Simulation summary

příbramite (copper antimony diselenide)
functional: DFT-HSE06
calculated bandgap: 1.23 eV
lab value: band gap = 1.09 eV

ordered Hf0.5Zr0.5O2 (Cmmm, orthorhombic)
functional: HSE06@PBE
calculated bandgap: 5.54 eV

CN8Si5 (I-4, tetragonal)
functional: HSE06@PBE
calculated bandgap: 3.67 eV

LaYAl2O6 (P4/mmm)
functional: HSE06@PBE
calculated bandgap: 4.92 eV